First-principles data

Crystal & Symmetry & Theory & Result \\
\hline
Ti$_{5}$NbC$_{2}$ & Pm & PET-MAD-S 1.6 (machine-learned potential) & volume per atom 14.6 Å³ per atom \\
Hf$_{2}$InAl & P4/mmm & r2SCAN & near-Fermi-level density of states (DOS, window half-width ≈ 0.4 eV) 0.600 states/eV per atom; Voigt–Reuss–Hill shear modulus 58.68 GPa; Hill-averaged Young's modulus 149.8 GPa; stiffness matrix element C11 199.4 GPa; stiffness matrix element C12 71.75 GPa; stiffness matrix element C13 71.28 GPa \\